Computed values

HSE06+D3(BJ)-ATM gives SnC2O6 (space group No. 5) a calculated bandgap energy of 4.6 eV.
GW (G0W0@PBE) predicts that hexagonal InGaO3 (space group P63/mmc) (+2% biaxial strain in the (0001) plane) has a calculated bandgap energy of 2.6 eV. Measurements on unstrained InGaO3 (β-Ga2O3 type, C2/m) find a band gap of 3.3 eV (approximate).